Calculated properties

ωB97X-D3(BJ) gives the gas-phase reaction Zn(C₂H₅)₂ + HI → Zn(C₂H₅)I + C₂H₆ a Zn-I distance (new bond in the first product) of 2.42 Å, a Zn-I Mayer bond order (new bond in the first product) of 1.10, a Hirshfeld charge on the Zn in the first product of 0.45 e, a H-C distance (new bond in the second product) of 1.10 Å and a H-C Mayer bond order (new bond in the second product) of 0.98.